Q: What does HSE06 on r2SCAN geometries give for an In atom (neighbours O at 2.05, 2.06, 2.13, 2.18 and 2.30 Å; nearest metal Zn at 3.12 Å; 4.36 Å from the defect) at interstitial H (charge 0; as H on metal; nearest metals Zn at 1.8 Å, Zn at 1.9 Å, Ga at 2.5 Å, Zn at 2.8 Å and Ga at 3.2 Å) in melt-quenched amorphous InGaZnO4 (quench rate 3 K/ps) (remark: a learned potential made the glass; the structure isn't a minimum in HSE06; this form is never the stable one in HSE06)?
A: The net s spin on the atom (in its PAW sphere) is -0.003 electrons, the net p spin on the atom (in its PAW sphere) is 0.001 electrons and the net d spin on the atom (in its PAW sphere) is 0.002 electrons.

Task: estimate the transition-state theory on rev-vdW-DF2//r2SCAN+rVV10 result for RuO4 adsorbed on a full inhibitor layer of (dimethylamino)trimethylsilane (bound by SiMe3(NMe2) + H* → SiC3H9* + C2H7N; 2.8 per nm²) on amorphous SiO2 with 4.1 OH/nm² (cell footprint 1.45 nm², gas pressure set to 10 Pa) (remark: not checked against measurements; one patch of a glass that a learned potential made; the slab has a lower form; with estimated vibrations).
Answer: log10 of the equilibrium fractional coverage by the intact molecule, ignoring reactions (250 °C) -10.4